First-principles data

With DFT-r2SCAN, we obtain for Er-doped wurtzite GaN with Er on 4.17% of cation sites (zero pressure, one Ga$_{46}$Er$_2$N$_{48}$ SQS, single-domain state) (remark: not checked against measurements) an elastic constant C11 of 341 GPa, an elastic constant C12 of 131 GPa, an elastic constant C13 of 101 GPa, an elastic constant C33 of 366 GPa and an elastic constant C44 of 91 GPa.